Computed values

Within r2SCAN+SOC, the (1 1 0) surface plane of Pd1 Ta1 Zn2 (#123) (10.1 Å thick film) is found to have a calculated electronic band gap of 0.00 eV.

Substitutional Nb on the Ta site (NbTa) (site 2 of 3) in Li2 N5 Ta3 (#12) (8.33% Nb doping) was studied in r2SCAN, where its lattice constant a equals 9.825 Å, its unit-cell parameter b equals 4.199 Å, its c-axis length equals 9.640 Å, its avg. dopant–NN distance (6 neighbors) equals 2.187 Å and its change in average atomic volume equals 0.230 %.

A neutral vacancy on the C sublattice (VC) (next to 6 Ti) in C2 S2 Ti3 Zr1 (#156) (32-atom supercell, referenced to the pure elements) was studied in SevenNet-0 (machine-learned potential), where its defect formation energy equals 2.24 eV.

Within LDA, the (110) surface of Ga3N2P (Cmc21) (10.2 Å film) is found to have a VBM depth below vacuum of 5.96 eV.

Within MS1, substitutional O on the F site (OF) in F1 La1 S1 (#187) (1 in every 18 substituted) (remark: doubtful: it includes the strain energy of another functional's geometry) is found to have a substitution energy of 2.60 eV.

The (110) surface of CoPt2 (I4/mmm) (7.6 Å film) was studied in PBEsol, where its surface formation energy equals 2.52 J/m^2.

Substitutional Pb on the Ti site (PbTi) (8-fold site) in hexagonal Ti5Si3 (1 in every 30 substituted) was studied in optPBE-vdW (remark: doubtful: it includes the strain energy of another functional's geometry), where its substitution energy equals 4.39 eV.

Within r2SCAN+SOC, the (1 0 0) surface plane of Ba1 In2 Ir1 Pd1 (#129) (9.3 Å thick film) is found to have an E_vac − E_F of 3.59 eV.

Within PET-OMAD-S (machine-learned potential), the (0001) surface plane of Mg1 Ni1 O3 (#148) (18.0 Å thick film) is found to have a surface formation energy of 0.88 J/m^2.

The (11-20) surface of SrCuBi (P-6m2) (13.6 Å film) was studied in PET-OMAD-S (machine-learned potential), where its surface formation energy equals 0.71 J/m^2.

C4 Nb3 Ta1 (#221) was studied in optB88-vdW, where its electronic density of states near the Fermi level (within about 0.4 eV) equals 0.366 states/eV per atom.

Ca1 Ga2 Pt2 Sc1 (#164) was studied in PBEsol (remark: without LO-TO splitting), where its highest-frequency Γ mode without LO–TO splitting equals 238 1/cm.

Within LDA, the (1 0 0) surface plane of C1 Fe2 Si1 U1 (#63) (7.3 Å thick film) (remark: doubtful: it includes the strain energy of another functional's geometry) is found to have a surface formation energy of 2.98 J/m^2.

Within HSE06, C1 Fe1 Ge2 Mn1 Sc2 (#8) is found to have a net magnetic moment μ of 0.67 μB per atom.

Cd2 Mn3 Pd1 Ti2 (#69) was studied in PET-OMat-S (machine-learned potential), where its bulk modulus B equals 102 GPa.

Within HISS, the (10-10) surface plane of Fe1 Sc6 Se2 (#189) (12.7 Å thick film) is found to have an electronic density of states near the Fermi level (within about 0.2 eV) of 0.477 states/eV per atom.